low-density a-InGaZnO₄ (ρ = 5.53 g/cm³), O atom (bonded to 3 In and 1 Zn; 2.95 Å from the defect) at interstitial H (charge +1; as a hydroxyl; nearest metals Zn at 2.5 Å, Ga at 2.7 Å, In at 2.8 Å, Zn at 2.9 Å and Zn at 3.0 Å) by HSE06 on r2SCAN geometries (remark: such values missed their lab check; a learned potential made the glass) → quadrupole coupling C_Q of ¹⁷O -2.80 MHz
amorphous In-Zn-O with In:Zn = 1:1, O atom (bonded to 1 In and 2 Zn at 1.90 to 2.08 Å), non-defective cell, melt-quench realization 4 by r2SCAN with semicore states (remark: such values missed their lab check; a learned potential made the glass) → quadrupole coupling C_Q of ¹⁷O 4.20 MHz